Task: estimate the r2SCAN+DMFT at 600 K with a fixed double counting result for TbFeSi (space group P4/nmm) (remark: with mostly assumed scattering).
Answer: κe(600 K) from paramagnetic DMFT 16.2 W/m·K